Calculated properties

| Compound | System | Theory | Remark | Result |
|---|---|---|---|---|
| homogeneous gas-phase protolytic reaction between SnCl4 and PH3 producing Sn(PH2)Cl3 and HCl | - | ωB97X-D3(BJ) | - | activation entropy at 298 K and 1 bar (from separated reactants, singlet path) -126.7 J/(mol K); zero-point contribution to the activation enthalpy (from separated reactants, singlet path) -2.2 kJ/mol |
| gas-phase protolysis SiH(N(CH3)2)3 + HBr → SiBr(N(CH3)2)3 + H2 | - | ωB97X-D3(BJ) | - | activation entropy at 298 K and 1 bar (from separated reactants, singlet path) -147.9 J/(mol K); zero-point contribution to the activation enthalpy (from separated reactants, singlet path) 7.5 kJ/mol |
| the gas-phase ligand exchange InCl3 + SiH(CH3)3 → InHCl2 + SiCl(CH3)3 | - | ωB97X-D3(BJ) | - | activation entropy at 298 K and 1 bar (from separated reactants, singlet path) -163.7 J/(mol K); zero-point contribution to the activation enthalpy (from separated reactants, singlet path) 1.2 kJ/mol |
| gas-phase oxidative addition Ru(cymene) + CH3OH → RuH(cymene)(CH3O) | cymene: p-cymene | ωB97X-D3(BJ) (ωB97X-V for some structures) | - | activation entropy at 298 K and 1 bar (from separated reactants, triplet path) -158.1 J/(mol K); zero-point contribution to the activation enthalpy (from separated reactants, triplet path) -8.7 kJ/mol |
| gas-phase oxidative addition Ru(cymene) + HBr → RuH(cymene)Br | cymene: p-cymene | ωB97X-D3(BJ) (ωB97X-V for some structures) | spin-contaminated | activation entropy at 298 K and 1 bar (from separated reactants, singlet path) -135.5 J/(mol K); zero-point contribution to the activation enthalpy (from separated reactants, singlet path) 2.1 kJ/mol |
| the gas-phase protolysis TiCp(OH)Cl2 + H2O → TiCp(OH)2Cl + HCl | - | ωB97X-D3(BJ) | - | activation entropy at 298 K and 1 bar (from separated reactants, singlet path) -168.3 J/(mol K); zero-point contribution to the activation enthalpy (from separated reactants, singlet path) 3.7 kJ/mol |